Simulation summary

| Formula | System | Functional | Remark | Molecular adsorption energy (negative if bound) [eV] |
|---|---|---|---|---|
| Ru(0001) (clean surface) | (1-ethyl-1,4-cyclohexadiene)(ethylbenzene)ruthenium adsorbed on a full inhibitor layer of acetic acid (bound by AcOH → C2H3O2* + ½ H2; 7.6 per nm²), less one molecule per cell,, 1.57 nm² cell | rev-vdW-DF2//r2SCAN+rVV10 | not checked against measurements | -0.52 |
| amorphous SiO2 surface bearing 4.1 OH groups per nm² | tricarbonyl(2,3-dimethylbutadiene)ruthenium adsorbed on a full inhibitor layer of acetic acid (bound by AcOH + OH* → C2H3O2* + H2O; 3.4 per nm²), 1.45 nm² cell | r2SCAN+rVV10 | not checked against measurements; one patch of a glass that a learned potential made; the slab has a lower form | -0.78 |
| W(110) (clean surface) | bis(ethylbenzene)molybdenum adsorbed on a full inhibitor layer of acetic acid (bound by AcOH → C2H3O2* + ½ H2; 7.4 per nm²), less one molecule per cell,, 1.48 nm² cell | optB88-vdW//r2SCAN+rVV10 | not checked against measurements | -0.80 |
| amorphous Al2O3 surface bearing 7.2 OH groups per nm² | butyltrihydroxysilane adsorbed, 1.11 nm² cell | r2SCAN+rVV10 | not checked against measurements; one patch of a glass that a learned potential made; the slab has a lower form | -2.05 |
| bare TiN(100) surface | WCl5 adsorbed on a full inhibitor layer of aniline (bound by aniline → C6H6N* + ½ H2; 4.5 per nm²), less one molecule per cell,, 1.78 nm² cell | optB88-vdW//r2SCAN+rVV10 | not checked against measurements; the adsorbed precursor is ionized, so this holds only at about one per cell | -1.11 |
| β-phase Si3N4(0001) covered by 6.0 OH and 6.0 NH per nm² | (cyclopentadienyl)tris(dimethylamido)hafnium adsorbed, 1.50 nm² cell | HSE06-D3(BJ)//r2SCAN+rVV10 | not checked against measurements; the slab has a lower form | -0.79 |
| amorphous HfO2 with 6.7 OH per nm² | tetrakis(dimethylamido)hafnium adsorbed on a full inhibitor layer of butylamine (bound by BuNH2 + OH* → C4H10N* + H2O; 4.2 per nm²), less one molecule per cell,, 1.19 nm² cell | ωB97M-V//r2SCAN+rVV10 | not checked against measurements; one patch of a glass that a learned potential made; the adsorbed precursor has a lower state, perhaps behind a barrier | -0.96 |
| amorphous Ta2O5 surface bearing 4.7 OH groups per nm² | bis(acetylacetonato)dicarbonylruthenium adsorbed, 1.27 nm² cell | rev-vdW-DF2//r2SCAN+rVV10 | not checked against measurements; crowded by its periodic images; one patch of a glass that a learned potential made; the slab has a lower form | -1.48 |
| Co(0001) (clean surface) | bis(dimethylamino)dimethylsilane adsorbed, 0.84 nm² cell | rev-vdW-DF2//r2SCAN+rVV10 | this method missed its lab check on desorption; crowded by its periodic images | -1.10 |
| hydroxylated monoclinic ZrO2(-111), with 4.5 bridging OH per nm² | (1-ethyl-1,4-cyclohexadiene)(ethylbenzene)ruthenium adsorbed, 1.33 nm² cell | optB88-vdW//r2SCAN+rVV10 | not checked against measurements | -1.19 |
| amorphous TiO2 surface bearing 4.1 OH groups per nm² | tricarbonyl(trimethylenemethane)ruthenium adsorbed on a full inhibitor layer of bis(dimethylamino)dimethylsilane (bound by SiMe2(NMe2)2 + H* → SiC4H12N* + C2H7N; 2.0 per nm²), less one molecule per cell,, 1.46 nm² cell | r2SCAN+rVV10 | not checked against measurements; one patch of a glass that a learned potential made | -0.78 |
| bare Cu(111) | tetrakis(dimethylamido)hafnium adsorbed on a full inhibitor layer of benzenethiol (bound by PhSH → C6H5S* + ½ H2; 5.4 per nm²), less one molecule per cell,, 1.48 nm² cell | r2SCAN+rVV10 | not checked against measurements | -0.67 |